r²SCAN+rVV10 predicts that Cd30S8Se24Sn (space group No. 215) has a total magnetic moment per atom of 0.00 μ_B/atom.

r²SCAN+rVV10 predicts that CF35OP7S (space group No. 156) has a total magnetic moment per atom of 0.00 μ_B/atom.

r²SCAN+rVV10 predicts that CO3Ra (space group No. 62) has a total magnetic moment per atom of 0.00 μ_B/atom.

r²SCAN+U gives MnO8Ti3 (space group No. 65) a total magnetic moment per atom of 0.00 μ_B/atom.

DFT-r2SCAN gives LiMo16O56TcZn6 (space group No. 1) a total magnetic moment per atom of 0.00 μ_B/atom.

HSEsol predicts that Cl32Cs15I16LiPd8 (space group No. 8) has a total magnetic moment per atom of 0.00 μ_B/atom.

r²SCAN+D4 predicts that GaHfSe3 (space group No. 148) has a total magnetic moment per atom of 0.00 μ_B/atom.

r²SCAN+rVV10 gives BeP2Si (space group No. 33) a total magnetic moment per atom of 0.00 μ_B/atom.